Computed values

DFT-r2SCAN predicts that cubic Sc₂Ir₆C (Fm-3m) has a bulk modulus B_0 of 280 GPa.
r²SCAN+rVV10 predicts that monoclinic Ca₂CeThP₄ (P2/m) has a bulk modulus B_0 of 73 GPa.
r²SCAN+rVV10 gives monoclinic LaY₅As₆ (C2/m) a bulk modulus B_0 of 81 GPa.
DFT-r2SCAN predicts that K2Ca4USi4O16 (P-1) has a bulk modulus B_0 of 76 GPa.
DFT-r2SCAN predicts that tetragonal YNiSiC (P4/nmm) has a bulk modulus B_0 of 146 GPa.
r²SCAN+rVV10 predicts that rhombohedral RhSiTe₃ (R-3) has a bulk modulus B_0 of 37 GPa.
DFT-r2SCAN gives rhombohedral Mn₃FeTe₆ (R3) a bulk modulus B_0 of 46 GPa.
DFT-r2SCAN gives orthorhombic EuIrSn₂ (Cmcm) a bulk modulus B_0 of 78 GPa.
r²SCAN+rVV10 gives triclinic C₁₂H₁₀N₂O₇S₂Zn₂ (P-1) a bulk modulus B_0 of 22 GPa.
r²SCAN+rVV10 gives rhombohedral RbBrCl₂ (R-3m) a bulk modulus B_0 of 17 GPa.
DFT-r2SCAN predicts that cubic Cu₃Si (Pm-3m) has a bulk modulus B_0 of 164 GPa.
DFT-r2SCAN predicts that tetragonal Y₂Ir₃ZnGa₄ (P-4m2) has a bulk modulus B_0 of 136 GPa.